Within LAK on r2SCAN geometries, an O atom (bonded to 1 In, 1 Ga and 1 Zn; 2.67 Å from the defect) at an O vacancy holding one H (charge +1; as H on metal; the missing O was bonded to 3 In and 1 Zn; nearest metals In at 2.1 Å, In at 2.3 Å, In at 2.4 Å, Zn at 2.4 Å and Zn at 3.0 Å) in amorphous InGaZnO4 (a-InGaZnO4) (remark: such values missed their lab check; a learned potential made the glass) is found to have an electric quadrupole coupling constant C_Q of the O-17 nucleus of 3.09 MHz.